## NbVS2Se2, two-dimensional crystal
PBEsol results
⟨d_NN⟩: 2.417 Å
vertical distance between the top and bottom atoms: 3.268 Å
lattice parameter a: 3.299 Å
lattice parameter b: 5.699 Å
⟨d⟩ from the Nb site to its 6 NNs: 2.481 Å

## NiO8F2, two-dimensional crystal
PBEsol results
⟨d_NN⟩: 1.580 Å
vertical distance between the top and bottom atoms: 3.893 Å
lattice parameter a: 4.534 Å
⟨d⟩ from the F site to its 4 NNs: 2.269 Å

## HfSn3S7Se, sheet
PBE results
⟨d_NN⟩: 2.578 Å
vertical distance between the top and bottom atoms: 3.128 Å
lattice parameter a: 7.430 Å
lattice parameter b: 12.89 Å
⟨d⟩ from the Hf site to its 6 NNs: 2.605 Å

## CoAl (space group Pm-3m), on the lattice of RuAl
PBEsol results
⟨d_NN⟩: 2.582 Å
⟨d⟩ from the Co site to its 8 NNs: 2.582 Å

## Li2TiMoO6 (space group R-3), with the lattice vectors of Li2ZrMoO6
LDA results
⟨d_NN⟩: 1.958 Å
⟨d⟩ from the Ti site to its 6 NNs: 1.982 Å

## Pb2TiSnO6 (space group Pmm2), with the lattice vectors of Ba2TiSnO6
PBE results
⟨d_NN⟩: 2.076 Å
⟨d⟩ from the Pb site to its 12 NNs: 2.951 Å

## GeSi5C6 (space group P3m1), -4.5% biaxial strain in the (0001) plane, other dimensions held
PBE results
⟨d_NN⟩: 1.844 Å
minimum distance from C to its nearest neighbors: 1.838 Å
longest C bond length in the first coordination shell: 1.968 Å

## SnCdTe2 (space group C2/m), on the lattice of SnGeTe2
PBEsol results
⟨d_NN⟩: 3.028 Å
⟨d⟩ from the Cd site to its 6 NNs: 3.004 Å

## RhCo3Si4 (space group R3), +2.4% biaxial strain in (0001), no Poisson relaxation
PBE results
⟨d_NN⟩: 2.357 Å
minimum distance from Rh to its nearest neighbors: 2.415 Å
longest Rh bond length in the first coordination shell: 2.838 Å

## Hf2ZrTiN4 (space group C2/m), +4.5% shear strain between [001] and [010]
r²SCAN results
⟨d_NN⟩: 2.193 Å
minimum distance from Zr to its nearest neighbors: 2.242 Å
longest Zr bond length in the first coordination shell: 2.303 Å

## SnPbBr4 (space group P2/m), +5.4% shear strain between [010] and [001]
rev-vdW-DF2 results
⟨d_NN⟩: 3.011 Å
minimum distance from Pb to its nearest neighbors: 3.036 Å
longest Pb bond length in the first coordination shell: 3.073 Å

## Co6AsP (space group C2), -1.5% biaxial strain in (010), no Poisson relaxation
PBEsol results
⟨d_NN⟩: 2.212 Å
minimum distance from As to its nearest neighbors: 2.241 Å
longest As bond length in the first coordination shell: 2.401 Å

## CdMnTe2 (space group Pmmm), under +1.2% shear between [010] and [100]
PBEsol results
⟨d_NN⟩: 2.897 Å
minimum distance from Te to its nearest neighbors: 2.897 Å
longest Te bond length in the first coordination shell: 2.936 Å

## rock-salt strontium monotelluride, +2.4% axial strain along [001] at fixed cross-section
PBE results
⟨d_NN⟩: 3.362 Å
minimum distance from Sr to its nearest neighbors: 3.362 Å
longest Sr bond length in the first coordination shell: 3.442 Å

## Ir2NiGe2Si (space group P3m1), with the lattice vectors of Co2NiGe2Si
PBEsol results
⟨d_NN⟩: 2.398 Å
⟨d⟩ from the Ir site to its 14 NNs: 2.641 Å

## SnSTe, sheet, on the lattice of WSTe
PBE results
⟨d_NN⟩: 2.644 Å
vertical distance between the top and bottom atoms: 7.565 Å
⟨d⟩ from the Sn site to its 6 NNs: 2.982 Å

## cubic scandium(III) nitride
r²SCAN results
⟨d_NN⟩: 2.254 Å
lattice parameter a: 4.508 Å
⟨d⟩ from the Sc site to its 6 NNs: 2.254 Å
experiment: a = 4.502 Å (rocksalt)

## Hf3Ti2N5 (space group R-3m), +1% axial strain along [11-20] at fixed cross-section
PBE results
⟨d_NN⟩: 2.206 Å
minimum distance from Ti to its nearest neighbors: 2.177 Å
longest Ti bond length in the first coordination shell: 2.210 Å

## V2STe2 (space group P3m1), -3.6% biaxial strain in (0001), no Poisson relaxation
PBE results
⟨d_NN⟩: 2.464 Å
minimum distance from V to its nearest neighbors: 2.125 Å
longest V bond length in the first coordination shell: 2.690 Å

## hexagonal trisodium antimonide (space group P6_3/mmc), with the lattice vectors of Na3Bi
PBEsol results
⟨d_NN⟩: 3.158 Å
⟨d⟩ from the Sb site to its 11 NNs: 3.350 Å

## wurtzite MgSe (space group P63mc), +5.4% shear strain between [0001] and [11-20]
PBEsol results
⟨d_NN⟩: 2.564 Å
minimum distance from Mg to its nearest neighbors: 2.564 Å
longest Mg bond length in the first coordination shell: 2.577 Å

## lithium orthophosphate (space group Pmn2_1), with the lattice vectors of Li3VO4
PBEsol results
⟨d_NN⟩: 1.716 Å
⟨d⟩ from the P site to its 4 NNs: 1.563 Å

## CoGa2 (space group P4/mmm)
PBE results
⟨d_NN⟩: 2.511 Å
lattice parameter a: 2.775 Å
length of lattice vector c: 5.708 Å
⟨d⟩ from the Co site to its 12 NNs: 2.599 Å

## BiSmCuO4 (space group I4mm), +2.4% axial strain along [100] at fixed cross-section
PBE results
⟨d_NN⟩: 2.177 Å
minimum distance from Cu to its nearest neighbors: 1.972 Å
longest Cu bond length in the first coordination shell: 2.018 Å

## bromine(III) fluoride (space group Cmc2_1), +1% biaxial strain in (001), no Poisson relaxation
PBE+D3(BJ) results
⟨d_NN⟩: 1.877 Å
minimum distance from F to its nearest neighbors: 1.806 Å
longest F bond length in the first coordination shell: 2.144 Å

## RbNaBeF4 (space group P6_3), with the lattice vectors of KNaBeF4
r²SCAN results
⟨d_NN⟩: 1.797 Å
⟨d⟩ from the Rb site to its 9 NNs: 2.881 Å

## BaSrIrO4 (space group I4mm), under +4.5% shear between [110] and [001]
PBEsol results
⟨d_NN⟩: 2.152 Å
minimum distance from Ba to its nearest neighbors: 2.507 Å
longest Ba bond length in the first coordination shell: 2.879 Å

## FePtB (space group Ima2), with the lattice vectors of FeNiB
PBEsol results
⟨d_NN⟩: 2.083 Å
⟨d⟩ from the Pt site to its 15 NNs: 2.459 Å

## CdCoCl4 (space group C2/m), +2.4% biaxial strain in (100), no Poisson relaxation
rev-vdW-DF2 results
⟨d_NN⟩: 2.497 Å
minimum distance from Co to its nearest neighbors: 2.456 Å
longest Co bond length in the first coordination shell: 2.481 Å

## RuSbAs (space group Pmn21), +2% biaxial strain in the (010) plane, other dimensions held
PBE results
⟨d_NN⟩: 2.558 Å
minimum distance from As to its nearest neighbors: 2.504 Å
longest As bond length in the first coordination shell: 2.764 Å

## In7P5As2 (space group R3m), +1.5% biaxial strain in the (0001) plane, other dimensions held
PBE results
⟨d_NN⟩: 2.614 Å
minimum distance from As to its nearest neighbors: 2.666 Å
longest As bond length in the first coordination shell: 2.691 Å

## Ta2NbVO10 (space group Pm), +2% biaxial strain in (100), no Poisson relaxation
r²SCAN results
⟨d_NN⟩: 1.852 Å
minimum distance from V to its nearest neighbors: 1.604 Å
longest V bond length in the first coordination shell: 2.094 Å